At the HSE06 level, SiP2O7 [Pa-3] shows a highest phonon at Γ with LO-TO splitting of 1378 cm⁻¹.
According to HSE06+D3, PbF2 [Fm-3m] has a highest phonon at Γ with LO-TO splitting of 333 cm⁻¹ and a LO phonon at Γ of 333 cm⁻¹. Experimentally, it has a zone-centre LO phonon of 340 cm⁻¹ (fluorite, 100 K).
At the r²SCAN+D3 level, rock-salt CaSe [Fm-3m] shows a highest phonon at Γ with LO-TO splitting of 270 cm⁻¹ and a LO phonon at Γ of 270 cm⁻¹. In the lab, it shows a zone-centre LO phonon of 220 cm⁻¹.
According to r²SCANh, CsCl-type TlBr [Pm-3m] has a highest phonon at Γ with LO-TO splitting of 110 cm⁻¹ and a LO phonon at Γ of 110 cm⁻¹. In the lab, TlBr (Pm-3m) shows a zone-centre LO phonon of 101 cm⁻¹ (infrared reflectivity oscillator fit).
According to MS2, AgAuTe4 (silver gold telluride) [P2/c] (remark: the same as without the splitting, since it is a metal in MS2) has a highest phonon at Γ with LO-TO splitting of 175 cm⁻¹.
According to revPBE, ilmenite CoTiO3 has a highest phonon at Γ with LO-TO splitting of 663 cm⁻¹.
At the LDA level, RbClO3 [R3m] shows a highest phonon at Γ with LO-TO splitting of 1019 cm⁻¹.
At the BLYP level, 211 MAX phase Nb2AlC (remark: the same as without the splitting, since it is a metal in BLYP) shows a highest phonon at Γ with LO-TO splitting of 589 cm⁻¹.
According to HSE06+D3, MgO (magnesium oxide) has a highest phonon at Γ with LO-TO splitting of 749 cm⁻¹ and a LO phonon at Γ of 749 cm⁻¹. Experimentally, MgO (Fm-3m) has a zone-centre LO phonon of 21.52 THz.
At the PBEsol, harmonic, on the crystal relaxed again in that level, chalcopyrite AgGaS2 shows a highest phonon at Γ with LO-TO splitting of 381 cm⁻¹.
At the PBE+D3 level, scheelite-type BaWO4 [I41/a] shows a highest phonon at Γ with LO-TO splitting of 911 cm⁻¹.
At the r²SCAN+rVV10, harmonic level, PtSe2 [P-3m1] (remark: the same as without the splitting, since it is a metal in r²SCAN+rVV10) shows a highest phonon at Γ with LO-TO splitting of 227 cm⁻¹.